Simulation summary

compound	space group	theory	volume [Å³/atom]
Ba2YUO6	I4/m	r²SCAN+U	16.5
tetragonal MnAg2Au	I4/mmm, tetragonal	r2SCAN	16.9
KIrP	P4/nmm	r²SCAN+rVV10	26.7
NiRhPtZn	F-43m	r2SCAN	13.2